* K6GaP5 (space group Pmmn): r2SCAN+rVV10 electron effective mass 0.44 m_0
* FrSnSb (space group P6<sub>3</sub>mc): r2SCAN+rVV10 electron effective mass 0.17 m_0